1. amorphous indium-gallium oxide (2:1 In:Ga), In atom (neighbours O at 2.09, 2.09, 2.28, 2.31 and 2.40 Å; H at 1.89 Å; nearest metal Ga at 2.99 Å; 1.89 Å from the defect) at interstitial H (charge -1; as H on metal; nearest metals In at 1.9 Å, In at 2.0 Å, In at 2.3 Å, Ga at 3.2 Å and In at 3.3 Å): HSE06 ΔSCF on r²SCAN geometries (remark: not checked against measurements; a learned potential made the glass; usually not the lowest form at this charge; without the cell's charged background, about 0.2 eV higher per unit of positive charge) In 3d core-level shift (CLS) from the mean In binding energy in the pristine film -0.02 eV